DFT results

## wurtzite GaN (P63mc), Si on Ga's site next to a vacancy of Ga, charge +1, spin 3/2, about C1 symmetry, nucleus: Ga with 4 N at 1.93 to 1.94 Å, 1.93 Å from the atom with the most spin
DD-PBE0 on HSE06 geometries results
remark: a state with opposed spins is lower; the ground state is unsure; the isotropic part lacks core polarization
Fermi contact term for ⁶⁹Ga: -34.3 MHz
Ga-69 dipolar hyperfine constant A_dip (A∥ = A_iso + 2A_dip): -0.47 MHz